With r²SCAN+rVV10, we obtain for a surface Ir atom (bonded to 9 Ir, and to C of the adsorbate; 1.1 Å below the adsorbate-free surface's top heavy atom) beside the adsorbed product of the step Ru(EtCp)2 → C14H17Ru* + H* (Ru(EtCp)2 dissociates at a C-H bond of an ethyl's CH3) on Ir(111) with one fcc-bound O atom per four top-layer Ir atoms (2×2 periodicity) (adsorbate coverage of 0.98 per nm²) (remark: the product may have lower forms) a shortest bond length Ir-Ir of 2.69 Å, a longest bond length Ir-Ir of 2.79 Å and a bond length Ir-C (to the adsorbate) of 2.11 Å.